DFT results

formula & space group & system & method & remark & result \\
\hline
amorphous SiO2 structure of typical density obtained via bond-switching moves & - & reaction Si-O + H2 → Si-H + H-O of one molecule with one Si-O bond, lowest value found among bonds of this type & r2SCAN+rVV10 & barely checked against measurements; the glass is a bond-switching model; probably about 0.2 eV too low, to judge by coupled cluster on molecules; the attacked bond doesn't fully break & energy of the transition state with respect to the separated reactants (free molecule and glass) 1.85 eV \\
wurtzite Al0.75Sc0.25N alloyed with Zn and Hf at 8.33% and 8.33% of the cation sites, respectively & - & zero stress, single Al28Sc12Hf4Zn4N48 SQS, lowest-energy unconstrained switching path found, 48 f.u. reversed & r2SCAN & not checked against measurements & transition-state energy for polarization switching, relative to the initial polar state 60.4 meV per formula unit \\
Ta4N3 & I4/mmm & Mo_i, vacancy-ordered rock-salt structure & r2SCAN & - & partial charge on molybdenum from Bader analysis -0.21 e; Mo magnetic moment 0 μ_B; relaxation volume 19.1 Å3; minimum Mo-N distance 2.30 Å; minimum Mo-Ta distance 2.36 Å \\
layer of (100)-oriented o-Hf0.5Zr0.5O2 with an amorphous SiO2 underlayer & - & O atom (bonded to 1 Si at 1.61 Å and 1 Zr at 2.04 Å with an angle of 104°; 4.4 Å from the defect's centre; 0.3 Å into the amorphous SiO2 from the interface) at an O vacancy with 2 Al in place of Zr and Hf beside it (charge -2; 0.8 Å into the orthorhombic Hf0.5Zr0.5O2 from the interface) in a stack & PBEsol ΔSCF on HSE06 geometries & atoms' shifts narrowly missed their lab check; one small model of the interface; the alloy is an ordered stand-in; includes a wider rearrangement of the stack; atoms move off their sites; includes this model's interface dipole & ΔBE O 1s vs. the mean reference line in pristine orthorhombic Hf0.5Zr0.5O2 -0.53 eV; O 1s shift, initial-state part, relative to the mean line inside the defect-free orthorhombic Hf0.5Zr0.5O2 -1.25 eV; O 1s core-level shift due to final-state effects, taking as reference the mean line inside the defect-free orthorhombic Hf0.5Zr0.5O2 film 0.72 eV \\
glassy GeO2 & - & reaction Ge-O + NH3 → Ge-NH2 + H-O of one molecule with one Ge-O bond, a single 1.76 Å bond, picked for its low product energy, between the attacked Ge (bound to 4 O) and the leaving O (bound to 2 Ge, bond angle 142°) & r2SCAN on r2SCAN+rVV10 geometries & barely checked against measurements; a learned potential made the glass; probably about 0.2 eV too low, to judge by coupled cluster on molecules & energy of the transition state with respect to the separated reactants (free molecule and glass) 0.15 eV; ΔE‡ relative to the molecule's lowest minimum beside the bond 0.60 eV \\
SiO2/4H-SiC structure with polar interfaces & - & C atom (bonded to 1 H at 1.09 Å and 3 Si at 1.86 to 1.87 Å; bonded to the added H; 3.9 Å into the 4H-SiC from the interface at the Si face (0001) of 4H-SiC) at a Si vacancy with added 3 H (charge -1; 3.4 Å into the 4H-SiC from the interface at the Si face (0001) of 4H-SiC) in a stack & HSE06 ΔSCF & atoms' shifts narrowly missed their lab check; one small model of the interface & defect-induced shift in the C 1s binding energy of the same atom -0.50 eV \\
m-HfO2 & - & Ta_Hf-N_i, charge +1, spin 1/2, about C1 symmetry, nucleus: O with 1 Ta at 2.00 Å and 2 Hf at 2.09 to 2.14 Å, 2.93 Å from the atom with the most spin & DD-PBE0 on HSE06 geometries & this charge is never the stable one; the sign means little, as η is near 1 & e²qQ/h for ¹⁷O -2.19 MHz \\
Co at the coincidence interface of Rh(111) with two sheets of graphene & - & solute density one per 0.81 nm², 13:16 coincidence cell, 13.9° rotation, graphene strained by -1.6% and -1.6% & rev-vdW-DF2 & the same calculation in r2SCAN missed its lab check; an idealized interface, with no sites tried inside the graphene & change in ideal work of separation per segregant atom, Rice-Wang thermodynamic model, segregant on the Rh fracture surface (negative if embrittling) 0.01 eV \\
zincblende SiGe & - & Mn_i, an ordered alloy, charge +1, spin 2, about C3v symmetry, nucleus: Si with 1 Mn at 2.40 Å and 4 Ge at 2.40 to 2.47 Å, 2.4 Å from the atom with the most spin & PBEsol on HSE06 geometries & the isotropic part lacks core polarization & isotropic part of the ²⁹Si hyperfine tensor 16.6 MHz; b(²⁹Si) (A∥ = a + 2b) 1.22 MHz \\
clean anatase TiO2(101) surface & - & Cl atom (bonded to Al, and to Ti of the surface; one of 2 alike) of intact adsorbed AlCl3, adsorbate coverage of 0.86 per nm² & r2SCAN ΔSCF on r2SCAN+rVV10 geometries & not checked against measurements & Cl 2p3/2 core-electron binding energy shift (ΔCEBE) relative to Cl bound to Al in an isolated AlCl3 molecule -1.95 eV; Cl 2p3/2 binding-energy shift excluding final-state relaxation, relative to Cl bound to Al in gaseous AlCl3 -0.39 eV; final-state contribution to the Cl 2p3/2 core-level shift relative to Cl bonded to Al in gas-phase AlCl3 -1.56 eV \\
Al–N(CH3)2 bond scission in adsorbed Al(N(CH3)2)2(EtCp) giving Al(N(CH3)2)(EtCp)* + N(CH3)2* on IrAl(110) with mixed Al/Ir termination & - & - & harmonic transition-state theory on r2SCAN+rVV10//rev-vdW-DF2 & the same calculation in rev-vdW-DF2 missed its lab check on barriers; an adsorbate's ring lies on the surface, and has nearly left its metal & log10 of the forward rate coefficient in s⁻¹ at 200 °C 1.3; log10 of the forward rate coefficient in s⁻¹ at 300 °C 3.4; log10 of the forward rate coefficient in s⁻¹ at 400 °C 4.9; log10 of the backward rate constant in site⁻¹ s⁻¹ at 300 °C and unit coverages 2.5 \\
a-InGaZnO4 at a low density of 5.24 g/cm³ & - & O atom (neighbours Zn at 1.89 Å (which has 4 O), Zn at 1.99 Å (4 O), In at 2.08 Å (5 O)), quenched sample no. 6, free of defects, convolved with a 1 eV broadening function, energies calibrated on the observed peak of ZnO & r2SCAN with a full core hole & such values missed their lab check; a learned potential made the glass & rising-edge energy at 0.25 Mb in the O K-edge absorption spectrum 531.17 eV; O K-edge XAS centroid (528–548 eV) 538.50 eV; X-ray absorption peak energy E_p (O K edge, 1st of 2 peaks) 533.7 eV; O K-edge absorption peak energy (2nd of 2 peaks) 541.3 eV \\
sinoite (Si2N2O) & - & C_i diffusion, path: the lowest for long-range travel along one line, charge -2 & r2SCAN & a rival form or path lies close; not checked against measurements & migration barrier at a hydrostatic volumetric strain of -1.5% 2.160 eV; migration barrier at a hydrostatic volumetric strain of +1.5% 2.241 eV; migration energy at -2% biaxial strain in the (001) plane 2.052 eV; migration energy at +2% biaxial strain in the (001) plane 2.450 eV; E_m under [100] uniaxial stress at -1% strain 2.158 eV; E_m under [100] uniaxial stress at +1% strain 2.236 eV \\
a-SiCN:H (21 at.% H, Si46N32C26H28) & - & reaction Si-H + HBr → Si-Br + H2 of one molecule with one Si-H bond, at one 1.49 Å bond picked for a low transition state, with the attacked Si bonded to H at 1.49, N at 1.81, C at 1.94 and C at 2.13 Å, and the leaving H to 1 Si & transition-state theory on r2SCAN+rVV10 & not checked against measurements; the glass is a bond-switching model; this glass's gap and easiest reactions may be those of defects; may be several orders of magnitude too high; the highest of 2 saddles; no tunnelling or back reaction & base-10 logarithm of the unimolecular rate constant in s⁻¹ for reaction of the pre-reactive complex at 25 °C 3.6; reaction rate per bond at 25 °C in equilibrium with a gas reservoir at 1 bar (log10 of the value in s⁻¹) 3.6 \\
the reaction Ta(CH3O)3(NH2)* → Ta(CH3O)2(NH2)* + CH3O* on N-terminated ε-TaN(10-11) & - & - & RPBE//rev-vdW-DF2 & - & forward barrier E_a,fwd, referenced to the adsorbed reactant 0.80 eV \\
a bilayer of WSSe (Se-W-S from the bottom) on WSSe (S-W-Se from the bottom) sliding from AbA BcB to AbA CaC stacking & - & at +4% biaxial strain, sites lettered from the bottom, anions in capitals & rev-vdW-DF2 & not checked against measurements & a (constrained to the lattice constant of an identically strained monolayer) 3.363 Å; change in the electrostatic potential discontinuity, top-side minus bottom-side vacuum 111.1 mV; 2D ferroelectric polarization (half the magnitude of the out-of-plane dipole change per area on switching) 0.492 pC/m; 2D elastic stiffness c11 (single layer) 101.8 N/m; 2D elastic stiffness c12 (single layer) 20.6 N/m \\